## Cl1 Cu1 Se1 Te1 (space group P2$_1$/c), 2D form, 1-layer-thick film
r²SCAN+D3(BJ) results
harmonic average of the effective mass of holes over crystal directions: 0.809 mₑ

## Fe1 Ge2 (space group P4$_2$/mnm), neutral Fe vacancy, simulation box of 24 atoms
DFT (PBEsol) results
remark: doubtful: the moment doesn't fit the electron count, so bands are partly filled on this k-mesh
R(589 nm): 48.32 %
index of refraction n for 589 nm light: 4.548
extinction coefficient at 589 nm: 2.102
index of refraction n for 193 nm light: 0.978
extinction coefficient at 193 nm: 2.482

## Cs2NaUCl6 (space group Fm-3m)
PBEsol+U results
largest local spin magnetic moment μ$_{spin}$: 2.955 μ_B

## S5 Se3 Sn3 Ti1 (space group P1), neutral S vacancy (site 3 of 5), 24-atom host supercell, chemical potentials taken from the elemental phases
MACE-MPA-0 (machine-learned potential) results
remark: doubtful: it includes the strain energy of another functional's geometry
E$_{form}$: 1.25 eV

## Ge2 Ni4 Si2 Ti3 (space group C2/m), Zn substitutional on Ni, on 1 of 12 sublattice sites
r2SCAN meta-GGA results
ΔE$_{sub}$: 1.52 eV

## F6 Ta1 Tl1 (space group R-3), Cd substitutional on Tl, on 1 of 4 sublattice sites
RS-DDH results
remark: doubtful
theoretical widest band gap in the vicinity of the Fermi level: 3.555 eV

## Mg2 Pd3 Sc3 (space group P6$_3$/mcm), Lu substitutional on Sc, on 1 of 12 sublattice sites
r²SCAN+SOC results
remark: doubtful: it includes the strain energy of another functional's geometry
ΔE$_{sub}$: -0.08 eV

## Bi2 O4 Sr1 (space group R-3m)
r²SCAN+D3(BJ) results
mean atomic volume: 19.2 Å^3/atom